Computed values

PBE predicts that orthorhombic Y$_{2}$ScAl$_{2}$In$_{3}$N$_{8}$ (No. 35) (remark: doubtful: the cell and its end members may not have kept one structure) has a mixing energy relative to Y$_{2}$Sc$_{3}$In$_{3}$N$_{8}$ and Y$_{2}$Al$_{3}$In$_{3}$N$_{8}$ in the Cmm2 structure of 146.0 meV/atom.